According to HSE, In on Si's site next to Zn on Si's site in diamond cubic Si (space group Fd-3m) (charge 0, spin 1/2, about Cs symmetry, nucleus: Si with 3 Si at 2.32 to 2.36 Å and 1 In at 2.54 Å, 4.56 Å from the atom with the most spin, mean of 2 alike) (remark: the cell is far too small for this state; the isotropic part lacks core polarization) has an isotropic hyperfine interaction with the ²⁹Si nucleus of -7.34 MHz and a silicon-29 dipolar hyperfine coupling constant (A∥ − A_iso)/2 of -6.18 MHz.